Simulation summary

The reaction AsH3(g) → AsH2* + H* (dissociative adsorption) at the two atoms of one dimer (bare Si and bare Si) on clean Si(001) 2×1 surface, four-dimer cell (1.18 nm² cell) was studied in rev-vdW-DF2//r2SCAN+rVV10 (remark: not checked against measurements), where its E_ads before reaction (negative = bound) equals -0.85 eV and its reaction energy from separated reactants to product equals -2.29 eV. The reaction O-W(NtBu)2(NMe2)* + H2O → O-W(NtBu)2(OH)* + HNMe2 (co-reactant's ligand exchange; following O-H* + W(NtBu)2(NMe2)2 → O-W(NtBu)2(NMe2)* + HNMe2; the grafted W is bonded to one O of the surface) on α-cristobalite SiO₂(101) with 4.9 Q3 silanols (single Si-OH) per nm² (1.63 nm² cell) was studied in rev-vdW-DF2//r2SCAN+rVV10 (remark: not checked against measurements), where its E_ads before reaction (negative = bound) equals -0.70 eV, its ΔE_rxn from the separated reactants to the separated products equals 0.17 eV, its energy of the separated products relative to the separated reactants, at the best site found equals 0.02 eV, its reaction energy ΔE, separated reactants → adsorbed products (before desorption) equals -0.67 eV and its energy of desorption of the gaseous product equals 0.83 eV.